First-principles data

r²SCAN gives Ca4MgSi2N6 (space group Fddd) a u_rms(Ca) along a at 298 K of 0.105 Å, a square root of the b-axis mean-square displacement of Ca at 298 K of 0.076 Å, a u_rms of Ca along c at 298 K of 0.091 Å, a u_rms(Mg) along a at 298 K of 0.067 Å, a square root of the b-axis mean-square displacement of Mg at 298 K of 0.117 Å and a u_rms of Mg along c at 298 K of 0.075 Å.

r2SCAN+rVV10 predicts that Ge2S3 (space group No. 62) has an energy above hull (E_hull) of 83 meV/atom, a cohesive energy of the solid of 3.75 eV per atom and a density ρ of 3.87 g/cm³.

r²SCAN predicts that Ge3Hf5 (space group No. 193) (at a temperature of 300 K) (remark: metallic, and in good metals electrons carry most of the heat; the lattice part leaves out scattering by electrons, so may be too high) has a κel at 300 K from the Wiedemann–Franz relation of 20 W/mK, a lattice thermal conductivity (kL) of 8.5 W/mK, an isotopically pure lattice thermal conductivity of 8.8 W/mK, a lattice thermal conductivity of a polycrystal with 100 nm grains of 4.9 W/mK, a phonon thermal diffusivity of 4.1 mm²/s, an isochoric heat capacity Cv of 2.08 MJ/(m³ K) and a heat-capacity-weighted relative anharmonic linewidth (% of phonon frequency) of 0.62.

r2SCAN with spin–orbit coupling gives holes in Ca2BN2Cl (space group Pnma) a S (600 K, doping 1e+18 cm⁻³) of 786 uV/K, a S (600 K, doping 1e+19 cm⁻³) of 588 uV/K, a S (600 K, doping 1e+20 cm⁻³) of 390 uV/K and a S (600 K, doping 1e+21 cm⁻³) of 193 uV/K.